DFT results

crystal; case; functional; remark; W Bader charge (ground state) [e]; Bader charge of W with the core hole (hole charge included) [e]
clean W(110) surface; "surface W atom (bonded to 10 W, and to O of the adsorbate; 0.1 Å above the adsorbate-free surface's top heavy atom) beside reacted AlMe2(OiPr) (split into C4H10AlO (on W) and CH3 (on W)), coverage 0.88 per nm²"; r2SCAN on r2SCAN+rVV10 geometries; other products may be lower; 0.29; -0.30